Within DFT-r2SCAN, BaSrMnZn2As2O2 (space group I4mm) (-0.5% biaxial strain in the (001) plane) is found to have a strain along the (001) plane normal of 0.461 %.

V5MnFe4 (space group P4/mmm) (+3% biaxial strain in the (001) plane) was studied in DFT-PBEsol, where its strain along the (001) plane normal equals -3.207 %.

tetragonal CoFe14Ni (space group I4/mmm, No. 139) (ε_biax = +1% in the (001) plane) was studied in DFT-PBEsol, where its strain along the (001) plane normal equals -1.009 %.

Within DFT-r2SCAN, CaMnSb2 (space group P4/nmm) (+3% biaxial strain in the (001) plane) is found to have a strain along the (001) plane normal of -2.064 %.

Within DFT-PBEsol, tetragonal Ce2CuRuSi2 (space group P-4m2, No. 115) (ε_biax = +0.75% in the (001) plane) is found to have a strain along the (001) plane normal of -0.673 %.

Within HSE06+D3, SbSe2 (space group C2/m) (+1% biaxial strain in the (001) plane) is found to have a strain along the (001) plane normal of -1.189 %.

Within DFT-PBEsol, tetragonal CoPt6Sn (space group P4/mmm, No. 123) (ε_biax = +2% in the (001) plane) is found to have a strain along the (001) plane normal of -2.695 %.

tetragonal CuO4Sn3 (space group P4mm, No. 99) (ε_biax = -2% in the (001) plane) was studied in r2SCAN+rVV10, where its strain along the (001) plane normal equals 1.586 %.

tetragonal AlIr3 (space group I4/mcm, No. 140) (ε_biax = +1% in the (001) plane) was studied in DFT-r2SCAN, where its strain along the (001) plane normal equals -1.008 %.

Within DFT-r2SCAN, Y4Ag3Zn (space group P4/mmm) (+2% biaxial strain in the (001) plane) is found to have a strain along the (001) plane normal of -1.998 %.

Within DFT-r2SCAN, tetragonal Ge2W (space group I4/mmm, No. 139) (ε_biax = +3.6% in the (001) plane) is found to have a strain along the (001) plane normal of -1.379 %.

Within DFT-r2SCAN, tetragonal Al5Co4Mo (space group P4/mmm, No. 123) (ε_biax = +1.2% in the (001) plane) is found to have a strain along the (001) plane normal of -1.064 %.

K2BaPtO4 (space group I-4m2) (-2% biaxial strain in the (001) plane) was studied in DFT-r2SCAN, where its strain along the (001) plane normal equals 1.452 %.

tetragonal Bi2ClGdO4 (space group P4/mmm, No. 123) (ε_biax = -1% in the (001) plane) was studied in DFT-PBEsol, where its strain along the (001) plane normal equals 0.737 %.

Within DFT-r2SCAN, Nb5V2 (space group I4/mmm) (-3.6% biaxial strain in the (001) plane) is found to have a strain along the (001) plane normal of 4.105 %.

PdAu4Ag3 (space group I4/mmm) (+1.2% biaxial strain in the (001) plane) was studied in DFT-r2SCAN, where its strain along the (001) plane normal equals -1.897 %.